| Compound | Space group | Case | Method | Remark | Defect formation enthalpy ΔH$_{f}$ [eV] |
|---|---|---|---|---|---|
| Pt$_{2}$BiSb | P-6m2 | neutral oxygen interstitial defect (O$_{i}$), vs. pure elements, 32 atoms/cell | MACE-MPA-0 (machine-learned potential) | - | -0.3 |
| Se (selenium) | P2$_{1}$2$_{1}$2$_{1}$ | neutral lithium interstitial defect (Li$_{i}$), vs. pure elements, 32 atoms/cell | PBEsol | doubtful: it includes the strain energy of another functional's geometry | -1.4 |
| TiSbSe$_{4}$ | - | neutral selenium-site vacancy (VSe) (next to 1 Sb and 2 Ti) in a sheet, vs. pure elements, 36 atoms/cell | HSE06 | doubtful: it includes the strain energy of another functional's geometry | 0.7 |
| tetragonal SrNiSnGe2 | No. 107 | neutral antisite Sn on the Ge sublattice, 25-atom cell, chemical potentials of the pure elements | HSE06 | doubtful: it includes the strain energy of another functional's geometry | 0.1 |
| Hf2TiRh2NiAl3 | Amm2 | neutral Al vacancy (4-fold site), 27-atom cell, from the pure elements | mBEEF | doubtful: it includes the strain energy of another functional's geometry | 3.2 |
| CrPt3 | I4/mmm | neutral Cr vacancy, 32-atom cell, Cr-rich | HSE06 | doubtful: it includes the strain energy of another functional's geometry | 2.4 |
| BaSrMn$_{2}$O$_{5}$ | P4/mmm | neutral strontium self-interstitial (Sr$_{i}$), vs. pure elements, 36 atoms/cell | PBEsol | not the ground state | 4.3 |
| Ca$_{2}$Y$_{3}$S$_{6}$ | C2/m | neutral xenon interstitial defect (Xe$_{i}$), vs. pure elements, 33 atoms/cell | r²SCAN+SOC | doubtful: it includes the strain energy of another functional's geometry | 3.9 |
| Nb$_{10}$Ga$_{3}$Sn$_{3}$ | P1 | neutral gallium-site vacancy (VGa) (next to 2 Ga and 8 Nb), vs. pure elements, 32 atoms/cell | optB88-vdW | doubtful: it includes the strain energy of another functional's geometry | 2.7 |
| La$_{2}$ScAlO$_{6}$ | R3 | neutral oxygen self-interstitial (O$_{i}$), vs. pure elements, 30 atoms/cell | r2SCAN | - | 0.4 |
| Hf2SnGeO8 | C2/m | neutral O vacancy (next to 1 Ge and 2 Hf), 36-atom cell, from the pure elements | PBEsol | - | 5.2 |
| Mg$_{4}$Au$_{2}$Ag$_{3}$ | P-3m1 | neutral magnesium antisite on the silver site (MgAg) (8-fold site), vs. pure elements, 36 atoms/cell | rMS-RPBEl | doubtful: it includes the strain energy of another functional's geometry | 0.3 |